Compound	Case	Functional	Remark	Result
amorphous In-Ga oxide (In:Ga = 1:1)	O atom (neighbours Ga at 1.87 Å (which has 4 O), Ga at 1.94 Å (5 O), In at 2.23 Å (7 O), In at 2.29 Å (6 O)), defect-free, quenched sample 4, 1 eV broadening, energy scale calibrated to ZnO's measured peak	LAK with a full core hole on r2SCAN geometries	not checked against measurements; a learned potential made the glass	O K-edge XAS peak cross-section (1st of 3 peaks) 1.33 Mb; oxygen K-edge photoabsorption cross section at peak 2 of 3 0.80 Mb; O K-edge XAS peak height (absolute cross section, 3rd of 3 peaks) 0.43 Mb
In-Ga-Zn oxide (amorphous, 1:3:6 metal atomic ratio)	mean spectrum of 8 random O atoms, sample 3, generated by quenching, no defect introduced, smeared by 1 eV, energy axis anchored to the peak position measured for ZnO	LAK with a full core hole on r2SCAN geometries	not checked against measurements; a learned potential made the glass	O K-edge XAS peak cross-section (1st of 2 peaks) 1.09 Mb; oxygen K-edge photoabsorption cross section at peak 2 of 2 0.82 Mb
a-InGaZnO4 at a low density of 4.75 g/cm³	O atom (neighbours Ga at 1.85 Å (which has 4 O), Zn at 2.01 Å (3 O), In at 2.06 Å (4 O)), sample 2, generated by quenching, no defect introduced, smeared by 1 eV, energy axis anchored to the peak position measured for ZnO	LAK with a full core hole on r2SCAN geometries	not checked against measurements; a learned potential made the glass	O K-edge XAS peak cross-section (1st of 2 peaks) 0.68 Mb; oxygen K-edge photoabsorption cross section at peak 2 of 2 1.05 Mb
In-Ga-Zn oxide (amorphous, 1:1:4 metal atomic ratio)	O atom (of a hydroxyl; neighbours Zn at 2.01 Å (which has 4 O), Zn at 2.12 Å (4 O), In at 2.14 Å (5 O); H at 1.011 Å; 1.01 Å from the defect) at interstitial H (charge +1; as a hydroxyl; nearest metals Zn at 2.3 Å, Zn at 2.4 Å, Zn at 2.4 Å, In at 2.5 Å and Zn at 2.6 Å), spectral broadening 1 eV, measured ZnO peak used as the energy calibration standard	r2SCAN with a full core hole	not checked against measurements; a learned potential made the glass; includes a lasting rearrangement of the glass	O K-edge XAS peak cross-section (1st of 2 peaks) 1.60 Mb; oxygen K-edge photoabsorption cross section at peak 2 of 2 0.46 Mb
In2O3 (amorphous)	O atom (neighbours In at 2.08 Å (which has 4 O), In at 2.19 Å (4 O), In at 2.24 Å (5 O), In at 2.29 Å (7 O); 2.55 Å from the defect) at an O vacancy (charge 0; the missing O was bonded to 3 In; nearest metals In at 1.8 Å, In at 1.8 Å, In at 2.5 Å, In at 3.4 Å and In at 3.7 Å), spectral broadening 1 eV, measured ZnO peak used as the energy calibration standard	LAK with a full core hole on r2SCAN geometries	not checked against measurements; a learned potential made the glass	O K-edge XAS peak cross-section (1st of 3 peaks) 1.08 Mb; oxygen K-edge photoabsorption cross section at peak 2 of 3 0.58 Mb; O K-edge XAS peak height (absolute cross section, 3rd of 3 peaks) 0.47 Mb
In-Ga-Zn oxide (amorphous, 1:3:2 metal atomic ratio)	O atom (neighbours Ga at 1.87 Å (which has 4 O), Zn at 2.00 Å (5 O), In at 2.12 Å (5 O)), sample 1, generated by quenching, no defect introduced, smeared by 1 eV, energy axis anchored to the peak position measured for ZnO	LAK with a full core hole on r2SCAN geometries	not checked against measurements; a learned potential made the glass	O K-edge XAS peak cross-section (1st of 3 peaks) 1.14 Mb; oxygen K-edge photoabsorption cross section at peak 2 of 3 0.58 Mb; O K-edge XAS peak height (absolute cross section, 3rd of 3 peaks) 0.75 Mb
amorphous In-Ga-O with In:Ga = 3:1	O atom (neighbours Ga at 1.85 Å (which has 4 O), In at 2.12 Å (4 O), In at 2.17 Å (6 O)), sample 2, generated by quenching, no defect introduced, smeared by 1 eV, energy axis anchored to the peak position measured for ZnO	LAK with a full core hole on r2SCAN geometries	not checked against measurements; a learned potential made the glass	O K-edge XAS peak cross-section (1st of 3 peaks) 1.06 Mb; oxygen K-edge photoabsorption cross section at peak 2 of 3 0.89 Mb; O K-edge XAS peak height (absolute cross section, 3rd of 3 peaks) 0.57 Mb
Ga2O3 (amorphous)	O atom (neighbours Ga at 1.86 Å (which has 4 O), Ga at 1.87 Å (4 O), Ga at 1.89 Å (5 O)), sample 1, generated by quenching, no defect introduced, smeared by 1 eV, energy axis anchored to the peak position measured for ZnO	r2SCAN with a full core hole	not checked against measurements; a learned potential made the glass	height of the only peak in the O K-edge absorption cross-section 1.14 Mb
In-Ga-Zn oxide (amorphous, 2:1:2 metal atomic ratio)	O atom (neighbours In at 2.13 Å (which has 5 O), In at 2.20 Å (6 O), In at 2.22 Å (5 O), In at 2.52 Å (6 O); 2.34 Å from the defect) at an O vacancy (charge +2; the missing O was bonded to 3 In and 1 Zn; nearest metals In at 2.1 Å, Zn at 2.1 Å, In at 2.3 Å, In at 2.7 Å and In at 3.3 Å), spectral broadening 1 eV, measured ZnO peak used as the energy calibration standard	r2SCAN with half a core hole	not checked against measurements; a learned potential made the glass	O K-edge XAS peak cross-section (1st of 4 peaks) 1.08 Mb; oxygen K-edge photoabsorption cross section at peak 2 of 4 0.72 Mb; O K-edge XAS peak height (absolute cross section, 3rd of 4 peaks) 1.00 Mb; oxygen K-edge X-ray absorption cross section at peak 4 of 4 0.44 Mb
amorphous In-Zn oxide (In:Zn = 1:1)	O atom (of a hydroxyl; neighbours In at 2.09 Å (which has 5 O), Zn at 2.21 Å (5 O), In at 2.24 Å (6 O); H at 1.005 Å; 1.0 Å from the defect) at interstitial H (charge +1; as a hydroxyl; nearest metals In at 2.5 Å, In at 2.7 Å, In at 2.7 Å, Zn at 2.8 Å and Zn at 2.9 Å), 1 eV broadening, energy scale calibrated to ZnO's measured peak	r2SCAN with half a core hole	not checked against measurements; a learned potential made the glass; includes a lasting rearrangement of the glass	O K-edge XAS peak cross-section (1st of 2 peaks) 0.80 Mb; oxygen K-edge photoabsorption cross section at peak 2 of 2 1.29 Mb
amorphous In-Ga-Zn oxide (In:Ga:Zn = 4:2:3)	O atom (of a hydroxyl; neighbours In at 2.23 Å (which has 5 O), In at 2.26 Å (6 O), In at 2.31 Å (5 O); H at 0.995 Å; 1.0 Å from the defect) at interstitial H (charge +1; as a hydroxyl; nearest metals In at 2.6 Å, In at 2.6 Å, In at 2.7 Å, Ga at 2.8 Å and In at 3.0 Å), 1 eV broadening, energy scale calibrated to ZnO's measured peak	r2SCAN with a full core hole	not checked against measurements; a learned potential made the glass	O K-edge XAS peak cross-section (1st of 3 peaks) 0.89 Mb; oxygen K-edge photoabsorption cross section at peak 2 of 3 1.25 Mb; O K-edge XAS peak height (absolute cross section, 3rd of 3 peaks) 0.36 Mb
In-Ga-Zn oxide (amorphous, 3:1:1 metal atomic ratio)	O atom (neighbours Ga at 1.83 Å (which has 4 O), Ga at 2.06 Å (5 O), In at 2.07 Å (5 O)), sample 3, generated by quenching, no defect introduced, smeared by 1 eV, energy axis anchored to the peak position measured for ZnO	r2SCAN with a full core hole	not checked against measurements; a learned potential made the glass	O K-edge XAS peak cross-section (1st of 3 peaks) 0.82 Mb; oxygen K-edge photoabsorption cross section at peak 2 of 3 0.90 Mb; O K-edge XAS peak height (absolute cross section, 3rd of 3 peaks) 0.37 Mb
In-Ga-Zn oxide (amorphous, 2:1:1 metal atomic ratio)	O atom (neighbours In at 2.13 Å (which has 5 O), In at 2.16 Å (5 O), Ga at 2.20 Å (5 O), In at 2.33 Å (5 O); 2.44 Å from the defect) at an O vacancy (charge +2; the missing O was bonded to 4 In; nearest metals In at 2.1 Å, In at 2.5 Å, In at 2.6 Å, In at 2.7 Å and Zn at 3.6 Å), spectral broadening 1 eV, measured ZnO peak used as the energy calibration standard	r2SCAN with a full core hole	not checked against measurements; a learned potential made the glass	O K-edge XAS peak cross-section (1st of 3 peaks) 1.02 Mb; oxygen K-edge photoabsorption cross section at peak 2 of 3 0.52 Mb; O K-edge XAS peak height (absolute cross section, 3rd of 3 peaks) 0.70 Mb
amorphous In-Zn oxide (In:Zn = 1:3)	O atom (neighbours Zn at 1.91 Å (which has 3 O), Zn at 2.06 Å (5 O), Zn at 2.13 Å (5 O), In at 2.16 Å (5 O)), defect-free, quenched sample 4, 1 eV broadening, energy scale calibrated to ZnO's measured peak	r2SCAN with half a core hole	not checked against measurements; a learned potential made the glass	O K-edge XAS peak cross-section (1st of 3 peaks) 0.95 Mb; oxygen K-edge photoabsorption cross section at peak 2 of 3 0.96 Mb; O K-edge XAS peak height (absolute cross section, 3rd of 3 peaks) 1.01 Mb
amorphous In-Ga-Zn oxide (In:Ga:Zn = 5:1:6)	O atom (neighbours Zn at 1.97 Å (which has 4 O), Zn at 1.97 Å (4 O), In at 2.08 Å (5 O), Zn at 2.19 Å (5 O)), defect-free, quenched sample 2, 1 eV broadening, energy scale calibrated to ZnO's measured peak	LAK with a full core hole on r2SCAN geometries	not checked against measurements; a learned potential made the glass	O K-edge XAS peak cross-section (1st of 4 peaks) 0.83 Mb; oxygen K-edge photoabsorption cross section at peak 2 of 4 0.86 Mb; O K-edge XAS peak height (absolute cross section, 3rd of 4 peaks) 0.51 Mb; oxygen K-edge X-ray absorption cross section at peak 4 of 4 0.35 Mb
In-Ga-Zn oxide (amorphous, 1:2:1 metal atomic ratio)	O atom (of a hydroxyl; neighbours Ga at 1.92 Å (which has 4 O), Ga at 1.99 Å (5 O); H at 0.981 Å; 0.98 Å from the defect) at interstitial H (charge +1; as a hydroxyl; nearest metals Ga at 2.4 Å, Ga at 2.4 Å, Ga at 2.7 Å, Ga at 2.8 Å and Ga at 3.2 Å), spectral broadening 1 eV, measured ZnO peak used as the energy calibration standard	r2SCAN with half a core hole	not checked against measurements; a learned potential made the glass; includes a lasting rearrangement of the glass	O K-edge XAS peak cross-section (1st of 2 peaks) 0.97 Mb; oxygen K-edge photoabsorption cross section at peak 2 of 2 1.35 Mb